DFT results

| compound | symmetry | case | theory | remark | result | observed |
|---|---|---|---|---|---|---|
| NaAlO2 | Pna21 | - | r2SCAN meta-GGA | - | ΔEf -2.81 eV/atom | formation enthalpy = -1133 kJ/mol (298 K) |
| C2HfN4 | Pbcn | - | r2SCAN meta-GGA | - | calculated density 3.80 g/cm3; ΔE vs. competing phases 25 meV per atom; cohesive energy of the solid 6.45 eV/atom | - |
| TiNiIr2 | P4/mmm | pair: Ir Ni | a learned potential | - | minimum ΔE_swap for one atom pair (MLIP energies and geometries, no DFT relaxation) 0.10 eV; MLIP energy of the most stable alternative ordering relative to the crystal (smallest cells, or any cell if clearly below the crystal, relaxed with the MLIP but not DFT) -5 meV per atom | - |
| Sc3TiN4 | Cmmm | - | phonons alone in r2SCAN, at 300 K | - | electron λ_mfp (300 K, r2SCAN, any SOC correction applied) 11.8 nm; intrinsic (phonon-limited) resistivity ρe-ph at room temperature (r²SCAN plus SOC correction, if any) 14.89 μΩ-cm | - |
| rubidium copper oxide Rb3CuO2 | P21/c | - | an optimally tuned hybrid (PBE-based, with a spin-orbit correction) | - | excess of the minimum direct energy gap over Eg as predicted by the optimally tuned hybrid 0.00 eV | - |
| CaCl2-type O2Pt | - | - | ensemble Monte Carlo (on r2SCAN's valleys corrected by HSE06) | still rising where the simulation ends | peak electron drift velocity 0.56 10⁷ cm/s | - |
| α-KNO3 | Pnma | - | r2SCANh | without LO-TO splitting | top zone-centre optical mode 1513 cm^-1 | - |
| LaN4PZn2 | I-42m | - | rev-vdW-DF2 | - | cell volume per atom 12.0 A^3/atom | - |